Computed values

the gas-phase ion-pair formation e⁻ + Ta(NtBu)Cl → TaCl⁻ + NtBu⁺ (rearranged) + e⁻
functional: B2GP-PLYP-D3(BJ)//ωB97X-D3(BJ)
remark: not checked against measurements; includes a large, rough spin-orbit shift
thermochemical threshold energy at 0 K: 11.14 eV